| compound | symmetry | method | remark | enthalpy of mixing ΔH<sub>mix</sub> from the R3m end members BaCdPCl and BaCdPBr [meV/atom] |
|---|---|---|---|---|
| Ba4Cd4P4BrCl3 | R3m | r2SCAN+D3(BJ) | doubtful: it includes the strain energy of another functional's geometry | 1.178 |